MoCl5 adsorbed on a full inhibitor layer of trimethoxy(propyl)silane (bound by Si(nPr)(OMe)3 + H* → SiC5H13O2* + CH4O; 2.8 per nm²) on amorphous SiO2 with 4.1 OH per nm² (1.45 nm² cell, gas at 10 Pa) was studied in transition-state theory on HSE06-D3(BJ)//r2SCAN+rVV10 (remark: not checked against measurements; one patch of a glass that a learned potential made; the slab has a lower form; with estimated vibrations), where its common logarithm of the fraction of sites occupied by the intact molecule at equilibrium at 400 °C, disregarding reactions equals -8.9.
Tricarbonyl(1,3-cyclohexadiene)ruthenium adsorbed on a full inhibitor layer of butanal (bound by butanal → C4H7O* + ½ H2; 3.8 per nm²) on bare Ru(0001) surface (in-plane cell area 1.57 nm², pressure of the gas 10 Pa) was studied in transition-state theory on r2SCAN+rVV10 (remark: not checked against measurements; with estimated vibrations), where its common logarithm of the fraction of sites occupied by the intact molecule at equilibrium at 250 °C, disregarding reactions equals -7.7.
Within transition-state theory on r2SCAN+rVV10, RuO4 adsorbed on a full inhibitor layer of octylphosphonic acid (bound by OctPO3H2 + NH2* → PC8H18O3* + NH3; 4.3 per nm²) on amorphous Si3N4 with 4.3 NH2 and 4.3 NH per nm² (1.16 nm² cell, gas at 10 Pa) (remark: not checked against measurements; one patch of a glass that a learned potential made; the slab has a lower form; with estimated vibrations) is found to have a common logarithm of the fraction of sites occupied by the intact molecule at equilibrium at 250 °C, disregarding reactions of -7.7.
Within transition-state theory on optB88-vdW//r2SCAN+rVV10, Mo(C6H6)2 adsorbed on a full inhibitor layer of acetic acid (bound by AcOH → C2H3O2* + ½ H2; 7.4 per nm²), less one molecule per cell, on bare W(110) surface (in-plane cell area 1.48 nm², pressure of the gas 10 Pa) (remark: not checked against measurements; a structure isn't fully relaxed; with estimated vibrations) is found to have a common logarithm of the fraction of sites occupied by the intact molecule at equilibrium at 250 °C, disregarding reactions of -8.8.
Within transition-state theory on ωB97M-V//r2SCAN+rVV10, MoO2Cl2 adsorbed on a full inhibitor layer of butanethiol (bound by BuSH + OH* → C4H9S* + H2O; 3.3 per nm²), less one molecule per cell, on amorphous HfO2 with 6.7 OH per nm² (1.19 nm² cell, gas at 10 Pa) (remark: not checked against measurements; one patch of a glass that a learned potential made; with estimated vibrations) is found to have a common logarithm of the fraction of sites occupied by the intact molecule at equilibrium at 400 °C, disregarding reactions of -4.8.
Within transition-state theory on r2SCAN+rVV10, tetrakis(dimethylamido)hafnium adsorbed on a full inhibitor layer of ethanol (bound by EtOH → C2H5O* + ½ H2; 6.7 per nm²) on bare TiN(100) slab (in-plane cell area 1.78 nm², pressure of the gas 10 Pa) (remark: not checked against measurements; with estimated vibrations) is found to have a common logarithm of the fraction of sites occupied by the intact molecule at equilibrium at 250 °C, disregarding reactions of -10.6.